{"formula": "(001)-oriented BiGaO3 surface", "sg": "C2/m, #12", "case": "20.7 Å thick layer", "xc": "MACE-MPA-0+D3(BJ) (machine-learned potential)", "specific surface energy [J/m^2]": 0.70}
{"formula": "Zr2CS MAX phase", "case": "neutral missing zirconium atom (V_Zr), cell size N_atoms = 32", "xc": "LDA", "DOS within ~0.4 eV of E_F [states/eV per atom]": 0.267}